{"compound": "gaseous CF3CH=CHF⁺", "system": "doublet, cation of: (E)-1,3,3,3-tetrafluoropropene", "method": "ωB97X-D3(BJ)", "zero-point energy [eV]": 1.344}
{"compound": "gaseous CoCl2(PH3)⁺", "system": "quintet, cation of: dichloro(phosphine)cobalt", "method": "ωB97X-D3(BJ)", "remark": "a ground state's spin is unsure", "zero-point energy [eV]": 0.817, "highest ν_harm [1/cm]": 2563}
{"compound": "gaseous RuS3⁻", "system": "doublet, anion of: ruthenium trisulfide", "method": "ωB97X-D3(BJ)", "zero-point energy [eV]": 0.122}
{"compound": "gaseous SnCl2(SMe2)⁺", "system": "doublet, cation of: dichloro(dimethyl sulfide)tin", "method": "ωB97X-D3(BJ)", "zero-point energy [eV]": 2.199}
{"compound": "gaseous SeF⁻", "system": "singlet, anion of: selenium monofluoride", "method": "ωB97X-D3(BJ)", "zero-point energy [eV]": 0.035, "harmonic vibrational frequency [1/cm]": 559}
{"compound": "gaseous BCl2(NHMe)⁻", "system": "doublet, anion of: dichloro(methylamino)borane", "method": "ωB97X-D3(BJ)", "remark": "the ion is at best metastable", "zero-point energy [eV]": 1.629}
{"compound": "gaseous Sn(iPr)⁻", "system": "triplet, anion of: isopropyltin", "method": "ωB97X-D3(BJ)", "zero-point energy [eV]": 2.495}
{"compound": "gaseous Ru(NMe2)2⁻", "system": "quartet, anion of: bis(dimethylamido)ruthenium", "method": "ωB97X-D3(BJ)", "remark": "a ground state's spin is unsure", "zero-point energy [eV]": 4.357}
{"compound": "gaseous SeO2Cl2⁻", "system": "doublet, anion of: dichlorodioxoselenium", "method": "ωB97X-D3(BJ)", "zero-point energy [eV]": 0.216, "smallest harmonic wavenumber [1/cm]": 73, "highest ν_harm [1/cm]": 1001}
{"compound": "gaseous AlCl3(NMe3)⁺", "system": "doublet, in loosely held pieces, cation of: trichloro(trimethylamine)aluminium", "method": "ωB97X-D3(BJ)", "zero-point energy [eV]": 3.407}
{"compound": "gaseous Zr(OEt)2", "system": "name: diethoxozirconium", "method": "ωB97X-D3(BJ)", "remark": "a ground state's spin is unsure", "zero-point energy [eV]": 3.835}
{"compound": "gaseous InMe(AsH3)", "system": "name: (arsine)(methyl)indium", "method": "ωB97X-D3(BJ)", "zero-point energy [eV]": 1.570}
{"compound": "gaseous Cr(OH)2", "system": "name: dihydroxochromium", "method": "ωB97X-D3(BJ)", "zero-point energy [eV]": 0.689, "smallest harmonic wavenumber [1/cm]": 104, "highest ν_harm [1/cm]": 3934}
{"compound": "gaseous B(OH)2⁺", "system": "singlet, cation of: dihydroxoboron", "method": "ωB97X-D3(BJ)", "zero-point energy [eV]": 0.819, "smallest harmonic wavenumber [1/cm]": 312, "highest ν_harm [1/cm]": 3811}
{"compound": "gaseous InCl2(OtBu)⁺", "system": "doublet, cation of: (tert-butoxo)dichloroindium", "method": "ωB97X-D3(BJ)", "remark": "the ion is at best metastable", "zero-point energy [eV]": 3.444}
{"compound": "gaseous Zn(allyl)⁻", "system": "singlet, anion of: (allyl)zinc", "method": "ωB97X-D3(BJ)", "zero-point energy [eV]": 1.826}
{"compound": "gaseous LaMe2⁺", "system": "singlet, cation of: dimethyllanthanum", "method": "ωB97X-D3(BJ)", "zero-point energy [eV]": 1.818}
{"compound": "gaseous GeH2(SiH3)⁻", "system": "singlet, anion of: dihydrido(silyl)germanium", "method": "ωB97X-D3(BJ)", "zero-point energy [eV]": 1.009, "smallest harmonic wavenumber [1/cm]": 163, "highest ν_harm [1/cm]": 2108}
{"compound": "gaseous InHI", "system": "name: hydridoiodoindium", "method": "ωB97X-D3(BJ)", "zero-point energy [eV]": 0.141}
{"compound": "gaseous SiClBr", "system": "name: bromochlorosilylene", "method": "ωB97X-D3(BJ)", "zero-point energy [eV]": 0.070}
{"compound": "gaseous CoCp(PH3)", "system": "name: (cyclopentadienyl)(phosphine)cobalt", "method": "ωB97X-D3(BJ)", "zero-point energy [eV]": 3.045}
{"compound": "gaseous Nb(OEt)", "system": "name: ethoxoniobium", "method": "ωB97X-D3(BJ)", "zero-point energy [eV]": 1.900}
{"compound": "gaseous WO2(OMe)⁻", "system": "singlet, anion of: methoxodioxotungsten", "method": "ωB97X-D3(BJ)", "zero-point energy [eV]": 1.280, "smallest harmonic wavenumber [1/cm]": 79, "highest ν_harm [1/cm]": 3066}
{"compound": "gaseous MoI3⁺", "system": "triplet, cation of: molybdenum triiodide", "method": "ωB97X-D3(BJ)", "zero-point energy [eV]": 0.059}
{"compound": "gaseous NFBr2⁺", "system": "doublet, cation of: dibromofluoroamine", "method": "ωB97X-D3(BJ)", "zero-point energy [eV]": 0.195}
{"compound": "gaseous CH2F⁺", "system": "singlet, cation of: fluoromethyl radical", "method": "ωB97X-D3(BJ)", "zero-point energy [eV]": 0.737}
{"compound": "gaseous Ga(SiH3)⁻", "system": "doublet, anion of: (silyl)gallium", "method": "ωB97X-D3(BJ)", "zero-point energy [eV]": 0.603, "smallest harmonic wavenumber [1/cm]": 231, "highest ν_harm [1/cm]": 2051}
{"compound": "gaseous BCl⁺", "system": "doublet, cation of: boron monochloride", "method": "ωB97X-D3(BJ)", "zero-point energy [eV]": 0.072, "harmonic vibrational frequency [1/cm]": 1163}
{"compound": "gaseous WOBr⁻", "system": "triplet, anion of: bromooxotungsten", "method": "ωB97X-D3(BJ)", "remark": "a ground state's spin is unsure", "zero-point energy [eV]": 0.078}
{"compound": "gaseous Ti(NMe2)2(OH)⁻", "system": "singlet, anion of: bis(dimethylamido)(hydroxo)titanium", "method": "ωB97X-D3(BJ)", "remark": "a ground state's spin is unsure", "zero-point energy [eV]": 4.695}
{"compound": "gaseous CuCp(N2)⁺", "system": "doublet, cation of: (cyclopentadienyl)(dinitrogen)copper", "method": "ωB97X-D3(BJ)", "remark": "a structure keeps a stray imaginary mode", "zero-point energy [eV]": 2.400}
{"compound": "gaseous Pt(C2H4)(CO)2⁺", "system": "doublet, cation of: dicarbonyl(ethylene)platinum", "method": "ωB97X-D3(BJ)", "zero-point energy [eV]": 1.913}